Within DFT-r2SCAN, a Zn-on-Na substitution (site 1 of 2) in sodium nickel gallium fluoride (Na$_{2}$NiGaF$_{7}$) (space group Imma) (1 in 8) (remark: not the ground state; doubtful: the moment doesn't fit the electron count, so bands are partly filled on this k-mesh) is found to have a net spin moment of the cell of 7.222 μB and a largest spin moment on one atom of 1.690 μB.

Within DFT-r2SCAN, a Sn-on-Sb substitution in francium silver antimonide (Fr$_{5}$AgSb$_{2}$) (space group R-3m) (1 in 8) is found to have a net spin moment of the cell of 1 μB and a largest spin moment on one atom of 0.247 μB.